At the r2SCAN level, Ca₂ScNbO₆ in R3 shows a bulk modulus of 153 GPa.